Calculated properties

InAu2Sb (11-20) surface (R-3m, no. 166), 10.4 Å thin film by HSE12s (remark: doubtful: it includes the strain energy of another functional's geometry) -> surface formation energy 0.57 J/m^2
α-magnesium sesquicarbide (0 0 1) surface, 9.3 Å thin film by LDA (remark: doubtful: it includes the strain energy of another functional's geometry) -> surface formation energy 1.16 J/m^2
NiSeS (0 0 1) surface (P213, no. 198), 11.3 Å thin film by LDA (remark: doubtful: it includes the strain energy of another functional's geometry) -> surface formation energy 0.67 J/m^2
In4Ga4As3Sb5 (Pmm2), S substituting for As (site 3 of 3), 1 in 6 by LDA (remark: doubtful: it includes the strain energy of another functional's geometry) -> substitution energy -0.25 eV
Ti2NbMn3 (P4/mmm) by PBEsol+SOC -> DOS within ~0.4 eV of EF 1.009 states/eV per atom
Y8FeGa2 (C2/m), (110) surface, 9.5 Å film by HSE06 -> work function φ 3.11 eV
Rb2CaZn2Se4 (C2/m, no. 12), neutral Ca vacancy, 36-atom supercell by PBEsol -> total spin moment ms of the cell 1.973 μB, largest local spin magnetic moment μ_spin 0.218 μB
MoCu3Se4 (P-43m, no. 215), neutral Cu-on-Se antisite defect, 32-atom supercell by r2SCAN+D3(BJ) -> DOS within ~0.4 eV of EF 0.580 states/eV per atom
Cs2Mg2Zn6As3P3 (C2) by PBEsol -> harmonic mean of the directional hole effective masses 0.318 m₀, energy of mixing ΔE_mix (reference states: CsMgZn3As3 and CsMgZn3P3, both in space group Pmm2) 2.679 meV per atom
Ti4C2AsP (11-20) surface (P-6m2, no. 187), 7.8 Å thin film by LDA -> DOS within ~0.2 eV of EF 0.445 states/eV per atom
NaBaIrH6 (F-43m, no. 216), Ni on the Ir site, 1/4 substitution by PBEsol+DMFT -> maximum long-time d-shell magnetic moment in the paramagnetic phase 0.176 μB, largest instantaneous d-shell magnetic moment 0.945 μB
Co6Ga5Al (0 1 0) surface (Cmmm, no. 65), 18.1 Å thin film by HSE06 -> calculated energy band gap 0.00 eV
ZrIr3B4 (P63/m, no. 176), Hf on the Zr site, 25% Hf-doped by r2SCAN -> DOS within ~0.4 eV of EF 0.256 states/eV per atom
Zn2C2P3N (Cc, no. 9) by PET-OMAD-S (machine-learned potential) -> V/N 20.0 A^3/atom
Pd2Ag7 (10-10) surface (P-31m, no. 162), 17.0 Å thin film by LDA (remark: doubtful: it includes the strain energy of another functional's geometry) -> surface formation energy 1.70 J/m^2
MAX-phase Ti2GaN by OFR2 -> DOS within ~0.4 eV of EF 0.429 states/eV per atom
CdF2 (P42/mnm) by GLLB-SC -> calculated energy band gap 5.83 eV; vs expt.: CdF2 (Fm-3m): band gap 8.0 eV (approximate)
TiCo (0 1 0) surface (Pnma, no. 62), 8.1 Å thin film by HSE06 -> work function φ 4.40 eV
Ba2Cu2BiS5 (C2/m, no. 12) by PET-MAD-S 1.6 (machine-learned potential) -> E_f -1.24 eV/atom
MnFeSn4 (1 0 0) surface (I422, no. 97), 12.9 Å thin film by LDA (remark: doubtful: it includes the strain energy of another functional's geometry) -> surface formation energy 1.34 J/m^2
ScNi2Zn (P4/mmm), neutral Ni vacancy, 32-atom cell by LDA -> DOS within ~0.4 eV of EF 0.467 states/eV per atom
Mn3SnGe2 (P6/mmm, no. 191), Al on the Sn site, 1/6 substitution by LDA (remark: doubtful: it includes the strain energy of another functional's geometry) -> substitution energy 0.29 eV
Ba2Sc2O5 (C2/c), H substituting for O (site 2 of 4), 1 in 20 by r2SCAN+D3(BJ)-ATM -> calculated widest DOS gap near the Fermi level EF 2.148 eV, calculated HOMO-LUMO gap 0.619 eV
Ti3Sn (Pm-3m), Hf substituting for Sn, 1 in 8 by HSE06 -> DOS within ~0.4 eV of EF 0.890 states/eV per atom
double perovskite Sr2CoNbO6 (Fm-3m, no. 225), As on the O site, 1/24 substitution by HSE06 (remark: doubtful: it includes the strain energy of another functional's geometry) -> substitution energy 6.00 eV
Hf4Zr4CN7 (Cm), neutral Zr vacancy (site 3 of 4), 48-atom cell by PBEsol -> DOS within ~0.4 eV of EF 0.255 states/eV per atom
ScHfP2 (1 1 0) surface (I41/amd, no. 141), 9.2 Å thin film by LDA (remark: doubtful: it includes the strain energy of another functional's geometry) -> surface formation energy 1.94 J/m^2
IrGa2 (P-62m, no. 189) by PBEsol -> E_f -0.38 eV/atom
SnSi2Ge3 (C2/m, no. 12) by r2SCAN -> minimum interatomic distance excluding H atoms 2.356 angstrom
InAl3Sb4 (R3m, no. 160) by LDA (remark: doubtful: it includes the strain energy of another functional's geometry) -> E_f -0.13 eV/atom
two-layer pseudowollastonite (calcium metasilicate) (C2/c, no. 15), Sb on the Ca site (site 2 of 2), 1/6 substitution by r2SCAN+D3(BJ)-ATM -> calculated widest DOS gap near the Fermi level EF 2.393 eV, calculated HOMO-LUMO gap 1.237 eV
TiRh4Zn2Al (P4/mmm), neutral Ti vacancy, 32-atom cell by vdW-DF -> DOS within ~0.4 eV of EF 0.396 states/eV per atom